Relaxed structures from a DFT study of Al(N(CH3)2)2(Me-amd) adsorbed on Al-terminated Ni2Al3(10-11)

They can include metastable forms and reference structures, such as a clean host or a free molecule. Learned potentials proposed many of the starting structures, and made any amorphous part.

A slab (Al97C8H21N4Ni48), relaxed in rev-vdW-DF2 with the first 80 atoms held:
178
Lattice="14.4624 0 0 -5.5086 13.3723 0 0 0 27.5" pbc="T T F"
Al 3.022 0.398 6
Al 11.372 2.069 6
Al 5.26 3.741 6
Al -0.852 5.412 6
Al 7.498 7.084 6
Al 1.386 8.755 6
Al 9.737 10.427 6
Al 3.625 12.099 6
Al 5.679 1.039 6.107
Al 8.526 1.554 6.054
Al -0.432 2.711 6.107
Al 2.414 3.226 6.054
Al 7.918 4.382 6.107
Al 10.764 4.897 6.054
Al 1.806 6.054 6.107
Al 4.652 6.569 6.054
Al 10.156 7.725 6.107
Al -1.46 8.24 6.054
Al 4.044 9.397 6.107
Al 6.891 9.912 6.054
Al -2.068 11.068 6.107
Al 0.779 11.583 6.054
Al 6.283 12.74 6.107
Al -5.333 13.255 6.054
Ni 1.365 1.507 7.418
Ni 9.716 3.178 7.418
Ni 3.604 4.85 7.418
Ni -2.508 6.521 7.418
Ni 5.842 8.193 7.418
Ni -0.27 9.864 7.418
Ni 8.081 11.536 7.418
Ni 1.969 13.207 7.418
Ni 10.133 0.478 7.528
Ni 4.022 2.149 7.528
Ni 12.372 3.821 7.528
Ni 6.26 5.492 7.528
Ni 0.148 7.164 7.528
Ni 8.498 8.835 7.528
Ni 2.386 10.507 7.528
Ni -3.725 12.178 7.528
Al 5.819 0.945 8.839
Al -0.292 2.617 8.839
Al 8.058 4.288 8.839
Al 1.946 5.96 8.839
Al 10.296 7.631 8.839
Al 4.184 9.303 8.839
Al -1.928 10.974 8.839
Al 6.423 12.646 8.839
Al 2.973 0.43 8.892
Al 8.477 1.587 8.946
Al 11.324 2.102 8.892
Al 2.365 3.258 8.946
Al 5.212 3.773 8.892
Al 10.716 4.929 8.946
Al -0.9 5.445 8.892
Al 4.604 6.601 8.946
Al 7.45 7.116 8.892
Al -1.508 8.273 8.946
Al 1.338 8.788 8.892
Al 6.843 9.944 8.946
Al 9.689 10.459 8.892
Al 0.73 11.616 8.946
Al 3.577 12.131 8.892
Al -5.381 13.287 8.946
Ni 10.275 0.383 10.257
Ni 4.163 2.054 10.257
Ni 12.514 3.726 10.257
Ni 6.402 5.397 10.257
Ni 0.29 7.069 10.257
Ni 8.64 8.74 10.257
Ni 2.529 10.412 10.257
Ni -3.583 12.083 10.257
Ni 12.932 1.025 10.366
Ni 6.82 2.696 10.366
Ni 0.708 4.368 10.366
Ni 9.058 6.04 10.366
Ni 2.946 7.711 10.366
Ni -3.166 9.383 10.366
Ni 5.185 11.054 10.366
Ni -0.927 12.726 10.366
Al 8.598 1.496 11.626
Al 10.847 4.844 11.649
Al 4.725 6.506 11.636
Al -1.379 8.184 11.649
Al 6.976 9.855 11.647
Al 0.86 11.539 11.626
Al -5.248 13.211 11.636
Al -0.297 2.622 11.695
Al 2.519 3.156 11.698
Al 8.037 4.296 11.709
Al 1.939 5.962 11.695
Al 10.264 7.653 11.725
Al 4.159 9.321 11.719
Al -1.943 10.992 11.709
Al 6.396 12.663 11.719
Al 2.934 0.44 11.807
Al 5.763 0.983 11.761
Al 11.287 2.127 11.779
Al 5.189 3.806 11.809
Al -0.938 5.47 11.775
Al 7.41 7.136 11.78
Al 1.301 8.812 11.779
Al 9.656 10.489 11.78
Al 3.548 12.15 11.769
Ni 13.106 0.9 13.189
Ni 6.99 2.547 13.215
Ni 0.865 4.263 13.194
Ni 9.226 5.919 13.209
Ni 3.128 7.597 13.189
Ni -2.99 9.273 13.208
Ni 5.369 10.931 13.197
Ni -0.723 12.624 13.215
Ni 1.913 13.245 13.242
Ni 1.302 1.601 13.286
Ni 9.63 3.244 13.271
Ni 3.493 4.872 13.286
Ni -2.598 6.582 13.277
Ni 5.755 8.239 13.283
Ni -0.363 9.918 13.27
Ni 8.005 11.599 13.283
Al 8.835 1.354 14.367
Al -0.53 2.759 14.42
Al 7.784 4.429 14.445
Al 11.022 4.72 14.439
Al 1.726 6.124 14.421
Al 4.941 6.327 14.392
Al -1.199 8.071 14.439
Al 7.147 9.74 14.432
Al -2.161 11.174 14.446
Al 1.084 11.372 14.366
Al -5.001 13.081 14.393
Al 3.103 0.484 14.527
Al 11.39 2.06 14.494
Al 5.211 3.632 14.533
Al -0.847 5.41 14.485
Al 7.519 7.082 14.496
Al 10.095 7.767 14.489
Al 1.401 8.741 14.494
Al 3.978 9.434 14.484
Al 9.747 10.41 14.497
Al 3.66 12.077 14.483
Al 6.224 12.786 14.485
Al 5.786 0.967 14.659
Al 2.494 3.172 14.695
N 5.919 0.879 16.616
N 2.449 3.207 16.661
Al 4.176 2.031 16.783
H 7.196 2.56 16.843
H -0.622 12.41 16.834
H 8.039 0.969 16.889
H 1.14 1.551 16.895
H 3.528 5.021 16.9
H 1.173 12.274 16.901
H 0.342 3.154 17.027
H 1.745 5.197 17.012
C 7.116 1.516 17.184
C 0.299 12.901 17.185
C 1.262 2.58 17.266
C 2.606 4.542 17.262
H -3.067 12.747 18.004
H 5.951 4.599 18.192
H 7.076 1.513 18.288
H 0.272 12.94 18.288
N 3.564 1.072 18.399
H 1.356 2.544 18.366
N 4.79 2.897 18.448
H 2.66 4.471 18.363
C -2.697 13.31 18.874
C 5.537 3.992 19.011
C 4.178 1.963 19.18
H 1.932 0.229 19.477
H -2.086 12.614 19.479
H 6.387 3.653 19.634
H 4.912 4.659 19.635
C 4.195 1.943 20.679
H 5.232 1.931 21.048
H 3.665 1.074 21.084
H 3.727 2.858 21.075

A slab (Al97C8H21N4Ni48), relaxed in rev-vdW-DF2 with the first 80 atoms held:
178
Lattice="14.4624 0 0 -5.5086 13.3723 0 0 0 27.5" pbc="T T F"
Al 3.022 0.398 6
Al 11.372 2.069 6
Al 5.26 3.741 6
Al -0.852 5.412 6
Al 7.498 7.084 6
Al 1.386 8.755 6
Al 9.737 10.427 6
Al 3.625 12.099 6
Al 5.679 1.039 6.107
Al 8.526 1.554 6.054
Al -0.432 2.711 6.107
Al 2.414 3.226 6.054
Al 7.918 4.382 6.107
Al 10.764 4.897 6.054
Al 1.806 6.054 6.107
Al 4.652 6.569 6.054
Al 10.156 7.725 6.107
Al -1.46 8.24 6.054
Al 4.044 9.397 6.107
Al 6.891 9.912 6.054
Al -2.068 11.068 6.107
Al 0.779 11.583 6.054
Al 6.283 12.74 6.107
Al -5.333 13.255 6.054
Ni 1.365 1.507 7.418
Ni 9.716 3.178 7.418
Ni 3.604 4.85 7.418
Ni -2.508 6.521 7.418
Ni 5.842 8.193 7.418
Ni -0.27 9.864 7.418
Ni 8.081 11.536 7.418
Ni 1.969 13.207 7.418
Ni 10.133 0.478 7.528
Ni 4.022 2.149 7.528
Ni 12.372 3.821 7.528
Ni 6.26 5.492 7.528
Ni 0.148 7.164 7.528
Ni 8.498 8.835 7.528
Ni 2.386 10.507 7.528
Ni -3.725 12.178 7.528
Al 5.819 0.945 8.839
Al -0.292 2.617 8.839
Al 8.058 4.288 8.839
Al 1.946 5.96 8.839
Al 10.296 7.631 8.839
Al 4.184 9.303 8.839
Al -1.928 10.974 8.839
Al 6.423 12.646 8.839
Al 2.973 0.43 8.892
Al 8.477 1.587 8.946
Al 11.324 2.102 8.892
Al 2.365 3.258 8.946
Al 5.212 3.773 8.892
Al 10.716 4.929 8.946
Al -0.9 5.445 8.892
Al 4.604 6.601 8.946
Al 7.45 7.116 8.892
Al -1.508 8.273 8.946
Al 1.338 8.788 8.892
Al 6.843 9.944 8.946
Al 9.689 10.459 8.892
Al 0.73 11.616 8.946
Al 3.577 12.131 8.892
Al -5.381 13.287 8.946
Ni 10.275 0.383 10.257
Ni 4.163 2.054 10.257
Ni 12.514 3.726 10.257
Ni 6.402 5.397 10.257
Ni 0.29 7.069 10.257
Ni 8.64 8.74 10.257
Ni 2.529 10.412 10.257
Ni -3.583 12.083 10.257
Ni 12.932 1.025 10.366
Ni 6.82 2.696 10.366
Ni 0.708 4.368 10.366
Ni 9.058 6.04 10.366
Ni 2.946 7.711 10.366
Ni -3.166 9.383 10.366
Ni 5.185 11.054 10.366
Ni -0.927 12.726 10.366
Al 8.596 1.494 11.637
Al 10.845 4.858 11.639
Al 4.722 6.525 11.615
Al -1.389 8.172 11.648
Al -5.258 13.203 11.632
Al -0.324 2.634 11.723
Al 2.509 3.167 11.651
Al 8.041 4.303 11.696
Al 1.907 5.989 11.74
Al 1.266 8.833 11.7
Al 6.974 9.842 11.715
Al 9.642 10.505 11.733
Al -1.941 10.988 11.695
Al 0.874 11.554 11.655
Al 6.387 12.662 11.734
Al 2.941 0.446 11.781
Al 5.785 0.969 11.751
Al 11.28 2.147 11.755
Al 5.19 3.794 11.784
Al -0.931 5.461 11.771
Al 7.397 7.138 11.772
Al 10.236 7.672 11.751
Al 4.135 9.324 11.759
Al 3.55 12.156 11.825
Ni 13.13 0.915 13.196
Ni 7.017 2.574 13.22
Ni 9.613 3.28 13.246
Ni 0.881 4.241 13.173
Ni 9.239 5.953 13.197
Ni 3.151 7.552 13.225
Ni -3.005 9.265 13.173
Ni 5.295 10.949 13.215
Ni 7.98 11.561 13.249
Ni -0.743 12.59 13.227
Ni 1.294 1.55 13.278
Ni 3.545 4.884 13.264
Ni -2.563 6.562 13.255
Ni 5.773 8.3 13.323
Ni -0.383 9.929 13.26
Ni 1.914 13.243 13.303
Al 5.128 6.288 14.291
Al 1.334 8.66 14.327
Al 8.877 1.35 14.362
Al 11.396 2.096 14.436
Al 7.756 4.548 14.415
Al 11.026 4.73 14.425
Al 7.652 7.337 14.449
Al 9.603 10.24 14.388
Al -2.251 11.144 14.428
Al 1.115 11.342 14.414
Al -4.995 12.979 14.362
Al 3.083 0.433 14.492
Al 5.7 1.018 14.531
Al -0.48 2.747 14.496
Al 2.628 3.08 14.456
Al 5.247 3.632 14.5
Al -0.796 5.423 14.48
Al 1.8 6.029 14.515
Al -1.26 8.103 14.462
Al 6.312 12.8 14.513
Al 10.25 7.682 14.587
Al 3.973 9.297 14.639
Al 3.687 12.033 14.694
Al 6.86 9.997 14.755
C 6.043 12.251 16.457
N 6.535 10.765 16.626
N 4.49 12.086 16.633
H 4.044 6.838 16.706
N 3.934 8.976 16.687
H 5.627 7.677 16.801
H 1.96 8.166 16.913
H 9.466 0.76 16.98
H 2.062 9.944 17.048
H 8.621 11.131 16.981
C 4.577 7.715 17.128
C 2.576 9.002 17.295
H 11.759 0.821 17.367
C 7.766 10.602 17.438
C 3.825 13.134 17.438
H 7.734 13.248 17.359
H 8.027 9.533 17.468
Al 4.872 10.432 17.49
H 2.744 12.923 17.459
C 6.645 13.175 17.504
H 4.539 7.621 18.228
H 2.649 8.9 18.392
H 7.643 10.964 18.47
H 6.455 12.866 18.548
H 4.193 13.181 18.474
N 4.844 10.351 19.297
H 6.537 9.086 19.459
H 3.032 11.427 19.519
C 5.766 9.556 20.087
C 3.779 10.889 20.122
H 5.246 8.74 20.632
H 3.24 10.09 20.674
H 6.29 10.166 20.853
H 4.162 11.599 20.885

A slab (Al97C8H21N4Ni48), relaxed in rev-vdW-DF2 with the first 80 atoms held:
178
Lattice="14.4624 0 0 -5.5086 13.3723 0 0 0 27.5" pbc="T T F"
Al 3.022 0.398 6
Al 11.372 2.069 6
Al 5.26 3.741 6
Al -0.852 5.412 6
Al 7.498 7.084 6
Al 1.386 8.755 6
Al 9.737 10.427 6
Al 3.625 12.099 6
Al 5.679 1.039 6.107
Al 8.526 1.554 6.054
Al -0.432 2.711 6.107
Al 2.414 3.226 6.054
Al 7.918 4.382 6.107
Al 10.764 4.897 6.054
Al 1.806 6.054 6.107
Al 4.652 6.569 6.054
Al 10.156 7.725 6.107
Al -1.46 8.24 6.054
Al 4.044 9.397 6.107
Al 6.891 9.912 6.054
Al -2.068 11.068 6.107
Al 0.779 11.583 6.054
Al 6.283 12.74 6.107
Al -5.333 13.255 6.054
Ni 1.365 1.507 7.418
Ni 9.716 3.178 7.418
Ni 3.604 4.85 7.418
Ni -2.508 6.521 7.418
Ni 5.842 8.193 7.418
Ni -0.27 9.864 7.418
Ni 8.081 11.536 7.418
Ni 1.969 13.207 7.418
Ni 10.133 0.478 7.528
Ni 4.022 2.149 7.528
Ni 12.372 3.821 7.528
Ni 6.26 5.492 7.528
Ni 0.148 7.164 7.528
Ni 8.498 8.835 7.528
Ni 2.386 10.507 7.528
Ni -3.725 12.178 7.528
Al 5.819 0.945 8.839
Al -0.292 2.617 8.839
Al 8.058 4.288 8.839
Al 1.946 5.96 8.839
Al 10.296 7.631 8.839
Al 4.184 9.303 8.839
Al -1.928 10.974 8.839
Al 6.423 12.646 8.839
Al 2.973 0.43 8.892
Al 8.477 1.587 8.946
Al 11.324 2.102 8.892
Al 2.365 3.258 8.946
Al 5.212 3.773 8.892
Al 10.716 4.929 8.946
Al -0.9 5.445 8.892
Al 4.604 6.601 8.946
Al 7.45 7.116 8.892
Al -1.508 8.273 8.946
Al 1.338 8.788 8.892
Al 6.843 9.944 8.946
Al 9.689 10.459 8.892
Al 0.73 11.616 8.946
Al 3.577 12.131 8.892
Al -5.381 13.287 8.946
Ni 10.275 0.383 10.257
Ni 4.163 2.054 10.257
Ni 12.514 3.726 10.257
Ni 6.402 5.397 10.257
Ni 0.29 7.069 10.257
Ni 8.64 8.74 10.257
Ni 2.529 10.412 10.257
Ni -3.583 12.083 10.257
Ni 12.932 1.025 10.366
Ni 6.82 2.696 10.366
Ni 0.708 4.368 10.366
Ni 9.058 6.04 10.366
Ni 2.946 7.711 10.366
Ni -3.166 9.383 10.366
Ni 5.185 11.054 10.366
Ni -0.927 12.726 10.366
Al 8.603 1.491 11.643
Al 4.726 6.52 11.643
Al -1.387 8.208 11.633
Al 6.963 9.85 11.633
Al 0.856 11.522 11.627
Al -5.254 13.2 11.647
Al 2.909 0.485 11.7
Al -0.305 2.633 11.697
Al 2.499 3.174 11.688
Al 5.167 3.827 11.729
Al 8.032 4.301 11.714
Al 10.85 4.849 11.653
Al 1.911 5.973 11.736
Al 10.277 7.664 11.73
Al 4.156 9.32 11.724
Al 6.386 12.66 11.712
Al 5.762 0.973 11.763
Al 11.281 2.133 11.768
Al -0.933 5.473 11.785
Al 7.417 7.134 11.792
Al 1.305 8.809 11.786
Al 9.643 10.474 11.771
Al -1.986 11.023 11.785
Al 3.543 12.148 11.775
Ni 13.078 0.908 13.155
Ni 1.276 1.59 13.235
Ni 7.003 2.551 13.213
Ni 9.226 5.933 13.205
Ni 3.126 7.584 13.198
Ni 5.382 10.923 13.206
Ni 7.995 11.598 13.248
Ni -0.694 12.575 13.214
Ni 9.631 3.244 13.267
Ni 0.888 4.233 13.252
Ni 3.475 4.864 13.306
Ni -2.607 6.572 13.276
Ni 5.758 8.232 13.288
Ni -2.94 9.303 13.293
Ni -0.351 9.917 13.282
Ni 1.91 13.254 13.27
Al 2.996 0.306 14.279
Al 8.805 1.379 14.42
Al -0.509 2.712 14.445
Al 5.204 3.627 14.354
Al 4.925 6.331 14.408
Al -1.125 7.999 14.35
Al 7.234 9.706 14.392
Al 1.109 11.361 14.375
Al 11.382 2.063 14.481
Al 7.803 4.425 14.457
Al 10.993 4.733 14.454
Al -0.862 5.357 14.501
Al 1.734 6.093 14.509
Al 7.507 7.054 14.521
Al 10.058 7.831 14.47
Al 1.428 8.729 14.502
Al 3.992 9.434 14.482
Al 9.829 10.542 14.454
Al 3.678 12.092 14.486
Al 6.243 12.78 14.485
Al -5.134 13.149 14.454
Al 5.714 0.997 14.634
Al 2.602 3.004 14.703
Al -1.959 11.124 14.775
H -0.958 9.154 16.514
Al 3.667 0.997 16.553
N 5.635 0.988 16.701
N 2.66 2.699 16.802
N -1.962 10.967 16.808
H 0.87 1.547 16.939
H 6.041 3.071 16.919
H 0.144 12.23 16.864
H -2.66 8.927 17.016
H 0.633 3.316 17.08
H 4.207 4.14 17.068
H 1.729 13.023 17.132
H 7.431 2.011 17.233
C -1.758 9.549 17.162
C 1.3 2.476 17.348
C 0.641 13.108 17.303
C 6.336 2.108 17.36
H 2.572 4.733 17.435
C 3.243 3.858 17.514
C -2.418 11.722 17.826
N -2.339 13.067 17.883
H -1.396 9.424 18.193
H 6.119 2.126 18.444
H 1.314 2.402 18.449
H 0.457 13.089 18.394
H 3.393 3.64 18.588
H -3.51 10.073 18.702
C -3.061 11.023 19.008
C 2.913 0.32 19.189
H 3.27 1.361 19.157
H -3.854 11.649 19.432
H 1.844 0.353 19.461
H -2.342 10.812 19.817
H -2.047 13.191 20.002

A slab (Al97C8H21N4Ni48), relaxed in rev-vdW-DF2 with the first 80 atoms held:
178
Lattice="14.4624 0 0 -5.5086 13.3723 0 0 0 27.5" pbc="T T F"
Al 3.022 0.398 6
Al 11.372 2.069 6
Al 5.26 3.741 6
Al -0.852 5.412 6
Al 7.498 7.084 6
Al 1.386 8.755 6
Al 9.737 10.427 6
Al 3.625 12.099 6
Al 5.679 1.039 6.107
Al 8.526 1.554 6.054
Al -0.432 2.711 6.107
Al 2.414 3.226 6.054
Al 7.918 4.382 6.107
Al 10.764 4.897 6.054
Al 1.806 6.054 6.107
Al 4.652 6.569 6.054
Al 10.156 7.725 6.107
Al -1.46 8.24 6.054
Al 4.044 9.397 6.107
Al 6.891 9.912 6.054
Al -2.068 11.068 6.107
Al 0.779 11.583 6.054
Al 6.283 12.74 6.107
Al -5.333 13.255 6.054
Ni 1.365 1.507 7.418
Ni 9.716 3.178 7.418
Ni 3.604 4.85 7.418
Ni -2.508 6.521 7.418
Ni 5.842 8.193 7.418
Ni -0.27 9.864 7.418
Ni 8.081 11.536 7.418
Ni 1.969 13.207 7.418
Ni 10.133 0.478 7.528
Ni 4.022 2.149 7.528
Ni 12.372 3.821 7.528
Ni 6.26 5.492 7.528
Ni 0.148 7.164 7.528
Ni 8.498 8.835 7.528
Ni 2.386 10.507 7.528
Ni -3.725 12.178 7.528
Al 5.819 0.945 8.839
Al -0.292 2.617 8.839
Al 8.058 4.288 8.839
Al 1.946 5.96 8.839
Al 10.296 7.631 8.839
Al 4.184 9.303 8.839
Al -1.928 10.974 8.839
Al 6.423 12.646 8.839
Al 2.973 0.43 8.892
Al 8.477 1.587 8.946
Al 11.324 2.102 8.892
Al 2.365 3.258 8.946
Al 5.212 3.773 8.892
Al 10.716 4.929 8.946
Al -0.9 5.445 8.892
Al 4.604 6.601 8.946
Al 7.45 7.116 8.892
Al -1.508 8.273 8.946
Al 1.338 8.788 8.892
Al 6.843 9.944 8.946
Al 9.689 10.459 8.892
Al 0.73 11.616 8.946
Al 3.577 12.131 8.892
Al -5.381 13.287 8.946
Ni 10.275 0.383 10.257
Ni 4.163 2.054 10.257
Ni 12.514 3.726 10.257
Ni 6.402 5.397 10.257
Ni 0.29 7.069 10.257
Ni 8.64 8.74 10.257
Ni 2.529 10.412 10.257
Ni -3.583 12.083 10.257
Ni 12.932 1.025 10.366
Ni 6.82 2.696 10.366
Ni 0.708 4.368 10.366
Ni 9.058 6.04 10.366
Ni 2.946 7.711 10.366
Ni -3.166 9.383 10.366
Ni 5.185 11.054 10.366
Ni -0.927 12.726 10.366
Al 10.844 4.835 11.645
Al -1.387 8.171 11.632
Al 0.853 11.533 11.648
Al -5.257 13.196 11.635
Al 5.811 0.956 11.695
Al 8.62 1.505 11.704
Al -0.313 2.619 11.715
Al 2.496 3.18 11.653
Al 8.054 4.297 11.707
Al 1.93 5.986 11.73
Al 4.735 6.533 11.654
Al 10.257 7.654 11.748
Al 6.984 9.844 11.667
Al 9.665 10.489 11.734
Al -1.954 10.982 11.699
Al 3.504 12.18 11.739
Al 6.382 12.686 11.734
Al 2.925 0.461 11.774
Al 11.295 2.131 11.8
Al 5.171 3.813 11.781
Al -0.925 5.455 11.794
Al 7.41 7.128 11.774
Al 1.286 8.8 11.771
Al 4.122 9.325 11.76
Ni 5.303 10.979 13.047
Ni 13.093 0.85 13.236
Ni 6.954 2.621 13.192
Ni 0.876 4.246 13.219
Ni 9.263 5.92 13.214
Ni -2.963 9.236 13.201
Ni 8.03 11.555 13.185
Ni -0.803 12.617 13.162
Ni 1.259 1.561 13.289
Ni 9.604 3.182 13.325
Ni 3.514 4.931 13.295
Ni -2.564 6.543 13.287
Ni 3.168 7.618 13.282
Ni 5.799 8.283 13.281
Ni -0.364 9.928 13.252
Ni 1.885 13.326 13.322
Al 5.538 1.105 14.412
Al 2.671 3.049 14.429
Al 7.798 4.514 14.429
Al 11.08 4.612 14.399
Al 5.005 6.399 14.414
Al -1.084 8.024 14.39
Al 9.686 10.297 14.408
Al -2.185 11.113 14.448
Al 0.962 11.481 14.403
Al -5.052 13.006 14.387
Al 3.004 0.381 14.496
Al 11.273 1.799 14.496
Al -0.596 2.736 14.453
Al 5.251 3.75 14.504
Al -0.826 5.373 14.527
Al 1.701 6.168 14.468
Al 7.609 7.228 14.47
Al 10.212 7.701 14.546
Al 1.523 8.905 14.455
Al 3.595 12.097 14.458
Al 6.996 9.9 14.58
Al 6.342 12.52 14.612
Al 8.517 1.551 14.708
Al 4.198 9.462 14.666
N 6.305 11.042 16.066
C 4.918 10.549 16.4
N 3.967 11.759 16.499
Al 10.176 0.211 16.709
N 8.623 1.506 16.709
H 8.162 11.671 16.837
H 6.767 0.458 16.858
H 10.149 2.997 16.921
H 2.386 10.407 16.96
H 8.478 3.593 17.141
H 1.964 12.113 17.114
C 7.226 11.231 17.218
C 9.161 2.744 17.334
C 2.771 11.391 17.282
C 7.34 1.229 17.393
H 12.675 1.615 17.352
H 6.719 2.142 17.411
H 5.692 8.896 17.526
C 4.946 9.695 17.664
H 7.487 10.274 17.699
H 3.984 9.196 17.841
H 6.801 11.922 17.959
N 11.123 0.497 18.235
C 12.324 1.295 18.346
H 7.499 0.9 18.436
H 9.267 2.611 18.424
H 2.98 11.345 18.364
H 5.217 10.254 18.578
H 13.151 0.729 18.829
H 12.165 2.212 18.954
H 4.226 12.822 19.439
C 10.656 0.046 19.53
H 5.9 12.782 20.047
H 10.437 0.893 20.215

A slab (Al97C8H21N4Ni48), relaxed in rev-vdW-DF2 with the first 80 atoms held:
178
Lattice="14.4624 0 0 -5.5086 13.3723 0 0 0 27.5" pbc="T T F"
Al 3.022 0.398 6
Al 11.372 2.069 6
Al 5.26 3.741 6
Al -0.852 5.412 6
Al 7.498 7.084 6
Al 1.386 8.755 6
Al 9.737 10.427 6
Al 3.625 12.099 6
Al 5.679 1.039 6.107
Al 8.526 1.554 6.054
Al -0.432 2.711 6.107
Al 2.414 3.226 6.054
Al 7.918 4.382 6.107
Al 10.764 4.897 6.054
Al 1.806 6.054 6.107
Al 4.652 6.569 6.054
Al 10.156 7.725 6.107
Al -1.46 8.24 6.054
Al 4.044 9.397 6.107
Al 6.891 9.912 6.054
Al -2.068 11.068 6.107
Al 0.779 11.583 6.054
Al 6.283 12.74 6.107
Al -5.333 13.255 6.054
Ni 1.365 1.507 7.418
Ni 9.716 3.178 7.418
Ni 3.604 4.85 7.418
Ni -2.508 6.521 7.418
Ni 5.842 8.193 7.418
Ni -0.27 9.864 7.418
Ni 8.081 11.536 7.418
Ni 1.969 13.207 7.418
Ni 10.133 0.478 7.528
Ni 4.022 2.149 7.528
Ni 12.372 3.821 7.528
Ni 6.26 5.492 7.528
Ni 0.148 7.164 7.528
Ni 8.498 8.835 7.528
Ni 2.386 10.507 7.528
Ni -3.725 12.178 7.528
Al 5.819 0.945 8.839
Al -0.292 2.617 8.839
Al 8.058 4.288 8.839
Al 1.946 5.96 8.839
Al 10.296 7.631 8.839
Al 4.184 9.303 8.839
Al -1.928 10.974 8.839
Al 6.423 12.646 8.839
Al 2.973 0.43 8.892
Al 8.477 1.587 8.946
Al 11.324 2.102 8.892
Al 2.365 3.258 8.946
Al 5.212 3.773 8.892
Al 10.716 4.929 8.946
Al -0.9 5.445 8.892
Al 4.604 6.601 8.946
Al 7.45 7.116 8.892
Al -1.508 8.273 8.946
Al 1.338 8.788 8.892
Al 6.843 9.944 8.946
Al 9.689 10.459 8.892
Al 0.73 11.616 8.946
Al 3.577 12.131 8.892
Al -5.381 13.287 8.946
Ni 10.275 0.383 10.257
Ni 4.163 2.054 10.257
Ni 12.514 3.726 10.257
Ni 6.402 5.397 10.257
Ni 0.29 7.069 10.257
Ni 8.64 8.74 10.257
Ni 2.529 10.412 10.257
Ni -3.583 12.083 10.257
Ni 12.932 1.025 10.366
Ni 6.82 2.696 10.366
Ni 0.708 4.368 10.366
Ni 9.058 6.04 10.366
Ni 2.946 7.711 10.366
Ni -3.166 9.383 10.366
Ni 5.185 11.054 10.366
Ni -0.927 12.726 10.366
Al 8.606 1.511 11.64
Al 2.485 3.165 11.627
Al 0.857 11.526 11.647
Al -5.242 13.201 11.638
Al 5.795 0.957 11.717
Al 11.27 2.127 11.722
Al -0.332 2.657 11.73
Al 5.15 3.794 11.749
Al 10.855 4.831 11.693
Al 1.921 5.973 11.701
Al 4.751 6.528 11.664
Al 10.268 7.643 11.741
Al -1.391 8.182 11.654
Al 4.164 9.324 11.735
Al 6.969 9.861 11.652
Al -1.974 11 11.747
Al 6.392 12.665 11.692
Al 2.943 0.452 11.777
Al 7.999 4.329 11.785
Al -0.939 5.479 11.752
Al 7.429 7.156 11.796
Al 1.298 8.81 11.769
Al 9.635 10.476 11.779
Al 3.535 12.162 11.779
Ni 13.098 0.938 13.114
Ni 6.981 2.569 13.196
Ni 9.677 3.237 13.242
Ni 0.91 4.227 13.194
Ni 3.498 4.913 13.247
Ni 9.221 5.925 13.199
Ni 3.098 7.604 13.176
Ni -3.022 9.268 13.228
Ni 5.357 10.954 13.218
Ni 7.985 11.622 13.206
Ni -0.758 12.595 13.211
Ni 1.3 1.552 13.269
Ni -2.594 6.516 13.319
Ni 5.8 8.255 13.319
Ni -0.345 9.902 13.267
Ni 1.878 13.269 13.29
Al 8.829 1.386 14.4
Al 11.451 2.139 14.376
Al 2.782 2.991 14.383
Al 5.337 3.854 14.434
Al -0.879 5.289 14.422
Al -1.19 8.025 14.417
Al 7.15 9.782 14.443
Al 1.037 11.407 14.43
Al 6.228 12.832 14.442
Al -5.198 13.152 14.447
Al 2.98 0.288 14.488
Al 5.535 1.138 14.451
Al -0.426 2.696 14.521
Al 1.698 6.1 14.451
Al 4.806 6.451 14.463
Al 7.427 6.891 14.546
Al 10.175 7.713 14.517
Al 1.411 8.75 14.481
Al 4.014 9.415 14.509
Al 9.781 10.549 14.506
Al 3.64 12.09 14.496
Al 7.98 4.233 14.644
Al -2.058 11.035 14.553
Al 10.836 4.806 14.717
N 8.555 9.685 15.861
C 9.135 8.33 16.24
N 8.07 7.281 16.42
H 7.748 11.504 16.585
N 10.609 4.884 16.721
Al 8.637 5.395 16.828
H -2.538 6.561 16.909
H 6.376 8.489 16.943
H 9.731 2.943 16.955
C 8.237 10.606 16.996
H 11.511 2.995 17.153
H -1.817 4.996 17.332
H -3.652 9.202 17.325
C 10.568 3.536 17.355
C 11.72 5.598 17.393
C 6.971 7.652 17.35
H 6.296 6.792 17.47
C 9.984 8.492 17.497
H 9.145 10.941 17.52
H 7.552 10.154 17.725
H 6.919 3.329 17.807
H 10.426 7.537 17.792
H 10.431 3.629 18.446
H 7.345 7.922 18.35
H 9.408 8.858 18.363
N 8.048 4.968 18.494
H 11.495 5.762 18.463
C 7.235 3.799 18.752
H 7.777 3.029 19.347
H 6.316 4.053 19.323
H 9.079 6.507 19.51
C 8.458 5.621 19.716
H 7.588 5.963 20.319
H 9.052 4.951 20.378
